{"formula": "LuBN2", "sg": "I-42d", "xc": "r2SCAN", "magnetic moment [μB per atom]": 0.00}
{"formula": "Rh2ZnTe", "sg": "Fm-3m", "xc": "r2SCAN", "magnetic moment [μB per atom]": 0.00}
{"formula": "potassium trichloronickelate(II) (KNiCl3)", "sg": "I4/mcm", "xc": "r²SCAN+U+rVV10", "magnetic moment [μB per atom]": 0.00}
{"formula": "caesium hexafluorobismuthate (CsBiF6)", "sg": "Fm-3m", "xc": "PBE0", "magnetic moment [μB per atom]": 0.00}